Calculated properties

At the transition-state theory on rev-vdW-DF2//r2SCAN+rVV10 level, Hf(NO3)4 adsorbed on a full inhibitor layer of acetylacetone (enol) (bound by Hacac → C5H7O2* + ½ H2; 2.7 per nm²), less one molecule per cell, on bare copper(111) (surface cell area 1.48 nm²) (remark: not checked against measurements; with estimated vibrations) shows an Arrhenius activation energy E$_a$,des for desorption of the intact molecule, T = 250 °C of 1.35 eV, a lg(k$_{des}$/s⁻¹), molecular desorption, T = 150 °C of 1.7, a lg(k$_{des}$/s⁻¹), molecular desorption, T = 250 °C of 4.8 and a lg(k$_{des}$/s⁻¹), molecular desorption, T = 350 °C of 6.9. According to transition-state theory on rev-vdW-DF2//r2SCAN+rVV10, bis(ethylcyclopentadienyl)ruthenium adsorbed on TiN(111) surface with 1 ML of NH at the lattice positions of the next N layer (surface cell area 0.93 nm²) (remark: not checked against measurements) has an Arrhenius activation energy E$_a$,des for desorption of the intact molecule, T = 250 °C of 0.78 eV, a lg(k$_{des}$/s⁻¹), molecular desorption, T = 150 °C of 8.2, a lg(k$_{des}$/s⁻¹), molecular desorption, T = 250 °C of 10.0, a lg(k$_{des}$/s⁻¹), molecular desorption, T = 350 °C of 11.2 and a lg(k$_{des}$/s⁻¹), molecular desorption, T = 450 °C of 12.0.